{"compound": "bare Mo(110)", "system": "reaction [O]* + Mo(CO)6 → [O]Mo(CO)5* + CO at a full inhibitor layer of CF3COOH (bound by CF3COOH → C2OF3* + O* + ½ H2; 3.9 per nm²), 1.54 nm² cell", "method": "optB88-vdW//r2SCAN+rVV10", "remark": "not checked against measurements", "transition-state energy (relative to the separated reactants) [eV]": 1.44, "activation barrier (from the adsorbed state) [eV]": 2.19, "reaction energy (from the separated reactants to the adsorbed products) [eV]": 0.60, "reaction energy (from the separated reactants to the separated products) [eV]": 0.74}
{"compound": "OH-terminated amorphous HfO2 (6.7 OH nm⁻²)", "system": "reaction O-H* + Hf(NMe2)4 → O-Hf(NMe2)3* + HNMe2 (Hf(NMe2)4 = tetrakis(dimethylamido)hafnium) at a full inhibitor layer of iodoethane (bound by EtI → C2H5* + I*; 1.7 per nm²), 1.19 nm² supercell", "method": "HSE06-D3(BJ)//r2SCAN+rVV10", "remark": "not checked against measurements; one patch of a glass that a learned potential made; other bonds change too", "transition-state energy (relative to the separated reactants) [eV]": -1.69, "shift of the transition-state energy by the inhibitor (inhibited less uninhibited surface, each at its best site) [eV]": 0.36, "reaction energy (from the separated reactants to the adsorbed products) [eV]": -2.40, "reaction energy (from the separated reactants to the separated products) [eV]": -1.39}
{"compound": "OH-terminated amorphous Al2O3 (7.2 OH nm⁻²)", "system": "reaction PH3 → PH2* + H*, 1.11 nm² supercell", "method": "ωB97M-V//r2SCAN+rVV10", "remark": "r2SCAN+rVV10 missed its lab check on barriers; one patch of a glass that a learned potential made; the slab has a lower form", "transition-state energy (relative to the separated reactants) [eV]": 2.00}
{"compound": "OH-terminated amorphous SiO2 (4.1 OH nm⁻²)", "system": "reaction [C2H2N3]* + HfCp(NMe2)3 → NMe2* + [C2H2N3]Hf(C5H5)(NMe2)2 (HfCp(NMe2)3 = (cyclopentadienyl)tris(dimethylamido)hafnium) at a full inhibitor layer of 1,2,4-triazole (bound by triazole + OH* → C2H2N3* + H2O; 3.4 per nm²), 1.45 nm² supercell", "method": "optB88-vdW//r2SCAN+rVV10", "remark": "not checked against measurements; a higher saddle may lie on the way; an unconfirmed saddle; one patch of a glass that a learned potential made; the slab has a lower form", "transition-state energy (relative to the separated reactants) [eV]": -0.81, "activation barrier (from the adsorbed state) [eV]": 0.34}
{"compound": "clean Co(0001)", "system": "reaction [C4H9S]* + Ru(EtCp)2 → EtCp* + [C4H9S]Ru(EtCp) (Ru(EtCp)2 = bis(ethylcyclopentadienyl)ruthenium) at a full inhibitor layer of butanethiol (bound by BuSH → C4H9S* + ½ H2; 6.1 per nm²), 1.47 nm² supercell", "method": "rev-vdW-DF2//r2SCAN+rVV10", "remark": "not checked against measurements; a structure isn't fully relaxed; a surface atom is drawn up, over an unknown barrier; an inhibitor lifts off the surface, over an unknown barrier; from a constrained structure, not a true saddle", "transition-state energy (relative to the separated reactants) [eV]": 6.64, "activation barrier (from the adsorbed state) [eV]": 7.09}
{"compound": "Si28B6P4O75 model of BPSG with three B and two P for every 14 Si", "system": "reaction Si-O + NH3 → Si-NH2 + H-O of one molecule with one Si-O bond, one site selected for low TS energy, d(Si–O) = 1.66 Å, ∠Si–O–P = 123°, attacked Si with 4 O neighbors, leaving O with 1 P and 1 Si", "method": "r2SCAN+rVV10", "remark": "barely checked against measurements; the glass is a bond-switching model; other bonds change too; probably about 0.2 eV too low, to judge by coupled cluster on molecules; includes a lasting rearrangement of the glass", "transition-state energy (relative to the free gas and the empty glass) [eV]": 0.18}
{"compound": "amorphous Si3N4 surface with 4.3 NH2 nm⁻² and 4.3 NH nm⁻²", "system": "reaction N-H* + MoCl5 → N-MoCl4* + HCl at a full inhibitor layer of octylphosphonic acid (bound by OctPO3H2 + NH2* → PC8H18O3* + NH3; 4.3 per nm²), 1.16 nm² supercell", "method": "optB88-vdW//r2SCAN+rVV10", "remark": "not checked against measurements; from a constrained structure, not a true saddle; its edge-sharing tetrahedra may be unusually reactive; one patch of a glass that a learned potential made; other bonds change too; the slab has a lower form", "transition-state energy (relative to the separated reactants) [eV]": 4.42, "activation barrier (from the adsorbed state) [eV]": 5.14, "shift of the transition-state energy by the inhibitor (inhibited less uninhibited surface, each at its best site) [eV]": 5.44}
{"compound": "clean Ru(0001)", "system": "reaction Ru(chd)(CO)3 → Ru(chd)(CO)2* + CO* (Ru(chd)(CO)3 = tricarbonyl(1,3-cyclohexadiene)ruthenium) at a full inhibitor layer of acetylacetone (enol) (bound by Hacac → C5H7O2* + ½ H2; 2.5 per nm²), 1.57 nm² supercell", "method": "r2SCAN+rVV10", "remark": "not checked against measurements; the inhibitors move aside, over an unknown barrier; the top may be a constrained point on the way into the layer", "transition-state energy (relative to the separated reactants) [eV]": 0.61, "shift of the transition-state energy by the inhibitor (inhibited less uninhibited surface, each at its best site) [eV]": 4.67}